* La2MnAlO6 (space group P21/c, #14): r²SCAN+U (remark: the magnetic order is undecided) largest atom-resolved magnetic moment 3.33 Bohr magnetons, spontaneous magnetization 0.40 T, E(lowest non-FM order) − E(FM) 0.0 meV per magnetic atom
* CuNiO(PO4) (space group C2/c, #15): DFT (r2SCAN) largest atom-resolved magnetic moment 1.61 Bohr magnetons, spontaneous magnetization 0.00 T, E(lowest non-FM order) − E(FM) -33 meV per magnetic atom
* ThMnB4 (space group Pbam, #55): DFT (r2SCAN) largest atom-resolved magnetic moment 2.67 Bohr magnetons, spontaneous magnetization 0.00 T, abs(P(E_F)) 0.0 %, E(lowest non-FM order) − E(FM) -26.3 meV per magnetic atom
* LiCoVF6 (space group P42nm): r²SCAN+U largest atom-resolved magnetic moment 2.64 Bohr magnetons, spontaneous magnetization 0.00 T, E(lowest non-FM order) − E(FM) -12 meV per magnetic atom
* LiV2O4 (space group Imma, #74): r²SCAN+U largest atom-resolved magnetic moment 1.38 Bohr magnetons, spontaneous magnetization 0.50 T, E(lowest non-FM order) − E(FM) 5 meV per magnetic atom
* NaVF3 (space group Pnma, #62): DFT (PBE) largest atom-resolved magnetic moment 2.21 Bohr magnetons, spontaneous magnetization 0.00 T, E(lowest non-FM order) − E(FM) -6 meV per magnetic atom
* La2MnO4 (space group Cmce, #64): r²SCAN+U largest atom-resolved magnetic moment 4.04 Bohr magnetons, spontaneous magnetization 0.00 T, E(lowest non-FM order) − E(FM) -64 meV per magnetic atom
* CrOBr (space group Pmmn, #59): r²SCAN+U (remark: the magnetic order is undecided) largest atom-resolved magnetic moment 2.48 Bohr magnetons, spontaneous magnetization 0.64 T, E(lowest non-FM order) − E(FM) 0.0 meV per magnetic atom